{"compound": "GaCoRe₂", "space_group": "No. 216", "method": "r²SCAN", "remark": "without LO-TO splitting", "ω_max(Γ) [1/cm]": 214}
{"compound": "ordered Sc₀.₅In₀.₅N", "space_group": "No. 156", "system": "pressure: 4 GPa", "method": "r²SCAN", "V/N [Å³ per atom]": 14.6}
{"compound": "NbHf₃C₄", "space_group": "No. 47", "method": "r2SCAN-L", "V/N [Å³ per atom]": 12.1}
{"compound": "Al₂Cu₃Co", "space_group": "No. 65", "method": "r2SCAN+rVV10", "electronic DOS in a window of about ±0.2 eV centered on the Fermi energy [states/eV per atom]": 0.587}
{"compound": "NbAlO₄", "space_group": "No. 13", "method": "LDA", "remark": "doubtful", "reciprocal of the direction-averaged inverse hole effective mass [m0]": 1.959}
{"compound": "AlGaN2", "space_group": "P-4m2", "system": "4 + 4 superlattice", "method": "r²SCAN", "V/N [Å³ per atom]": 10.9}
{"compound": "HfTe₂S", "space_group": "No. 11", "method": "LDA", "remark": "doubtful: it includes the strain energy of another functional's geometry", "E_form [eV atom⁻¹]": -0.87}
{"compound": "InZnPdRh", "space_group": "No. 35", "method": "r2SCAN+SOC", "electronic DOS in a window of about ±0.4 eV centered on the Fermi energy [states/eV per atom]": 0.311}
{"compound": "CaBaH₂O₂At₂", "space_group": "No. 8", "method": "HSE03", "V/N [Å³ per atom]": 26.0}
{"compound": "SnPbK₂Sb₂", "space_group": "No. 156", "system": "in the K₂PbSnAs₂ lattice", "method": "r²SCAN", "remark": "without LO-TO splitting", "ω_max(Γ) [1/cm]": 198}
{"compound": "AgCuHf", "space_group": "No. 107", "system": "in the HfAuAg lattice", "method": "GGA-PBEsol", "electronic DOS in a window of about ±0.2 eV centered on the Fermi energy [states/eV per atom]": 0.564, "Fermi velocity averaged over the Fermi surface [10⁵ m/s]": 2.395, "isotropically averaged Drude plasma energy [eV]": 2.626, "basal-plane Drude plasma energy ħω_p [eV]": 2.787, "bare c-axis plasma frequency ω_p,c [eV]": 2.270, "mean ρ_0 × λ over crystal directions [10⁻¹⁶ Ω m²]": 22.25}
{"compound": "MoNbTiSi", "space_group": "No. 99", "system": "in the TiNbMoGa lattice", "method": "MS0", "electronic DOS in a window of about ±0.2 eV centered on the Fermi energy [states/eV per atom]": 0.703, "Fermi velocity averaged over the Fermi surface [10⁵ m/s]": 3.293}